{"compound": "MgZnNiPtS4", "space_group": "Pc, No. 7", "method": "r²SCAN+rVV10", "mass density [g/cm^3]": 5.60, "formation energy with respect to competing phases [meV atom⁻¹]": 195, "cohesive energy (E_coh) [eV atom⁻¹]": 4.08}
{"compound": "InSn3", "space_group": "P6/mmm, No. 191", "method": "r²SCAN+rVV10", "mass density [g/cm^3]": 7.30, "cohesive energy (E_coh) [eV atom⁻¹]": 3.21, "electronic DOS g(EF) [per eV per atom]": 0.449}
{"compound": "Cu3InAlBi3", "space_group": "P-1, No. 2", "system": "spin-unpolarized", "method": "r²SCAN+rVV10", "mass density [g/cm^3]": 8.99, "cohesive energy (E_coh) [eV atom⁻¹]": 3.38, "electronic DOS g(EF) [per eV per atom]": 0.278}
{"compound": "Ni3InIO8", "space_group": "R-3m, No. 166", "method": "r²SCAN+U", "mass density [g/cm^3]": 4.95}
{"compound": "La3GaP4", "space_group": "P2/m, No. 10", "method": "r²SCAN+rVV10", "mass density [g/cm^3]": 4.85, "formation energy with respect to competing phases [meV atom⁻¹]": 134, "cohesive energy (E_coh) [eV atom⁻¹]": 5.10}
{"compound": "BiMo2O7", "space_group": "P21/m, No. 11", "method": "r²SCAN+U+rVV10", "mass density [g/cm^3]": 6.26, "formation energy with respect to competing phases [meV atom⁻¹]": 29, "electronic DOS g(EF) [per eV per atom]": 0.09}
{"compound": "TaRhCu", "space_group": "I4mm", "method": "r²SCAN", "mass density [g/cm^3]": 13.20, "formation energy with respect to competing phases [meV atom⁻¹]": 51, "cohesive energy (E_coh) [eV atom⁻¹]": 6.07, "electronic DOS g(EF) [per eV per atom]": 0.80}
{"compound": "Ag2ScRuO5", "space_group": "P-1", "method": "r²SCAN", "mass density [g/cm^3]": 6.26, "formation energy with respect to competing phases [meV atom⁻¹]": 60, "cohesive energy (E_coh) [eV atom⁻¹]": 4.86}
{"compound": "Ni2Sc2O5", "space_group": "P21/c, No. 14", "method": "r²SCAN+U", "mass density [g/cm^3]": 5.20, "formation energy with respect to competing phases [meV atom⁻¹]": 56}
{"compound": "MnCo3Al4", "space_group": "P4/mmm, No. 123", "method": "r²SCAN", "mass density [g/cm^3]": 5.88, "formation energy with respect to competing phases [meV atom⁻¹]": 35, "cohesive energy (E_coh) [eV atom⁻¹]": 4.42, "electronic DOS g(EF) [per eV per atom]": 0.24}
{"compound": "TiSnO2", "space_group": "R-3m, No. 166", "method": "r²SCAN+U+rVV10", "mass density [g/cm^3]": 5.66, "formation energy with respect to competing phases [meV atom⁻¹]": 217, "electronic DOS g(EF) [per eV per atom]": 0.35}
{"compound": "YPtTiTe5", "space_group": "P21/m, No. 11", "method": "r²SCAN+rVV10", "mass density [g/cm^3]": 7.31, "formation energy with respect to competing phases [meV atom⁻¹]": 84, "cohesive energy (E_coh) [eV atom⁻¹]": 4.38, "electronic DOS g(EF) [per eV per atom]": 0.24}
{"compound": "FeGa2Sn", "space_group": "Pnma, No. 62", "method": "r²SCAN", "mass density [g/cm^3]": 7.79, "formation energy with respect to competing phases [meV atom⁻¹]": 154, "cohesive energy (E_coh) [eV atom⁻¹]": 3.33, "electronic DOS g(EF) [per eV per atom]": 0.22}
{"compound": "Mg3Hf2Ta2O2N6H2", "space_group": "R-3m, No. 166", "method": "PBEsol", "mass density [g/cm^3]": 8.92, "formation energy with respect to competing phases [meV atom⁻¹]": 36}
{"compound": "Mg4NiMn3O8", "space_group": "C222, No. 21", "method": "r²SCAN+U", "mass density [g/cm^3]": 4.69, "formation energy with respect to competing phases [meV atom⁻¹]": 27}
{"compound": "Cs3PrN2", "space_group": "Pbcn, No. 60", "system": "spin-unpolarized", "method": "r²SCAN", "mass density [g/cm^3]": 5.27}